CdI2-type Br2Co, at the r2SCAN+U+rVV10 geometry by r2SCAN+U+rVV10 with independent particles and HSE06's gap, at long wavelengths → refractive index (RI) 2.03, birefringence magnitude 0.0629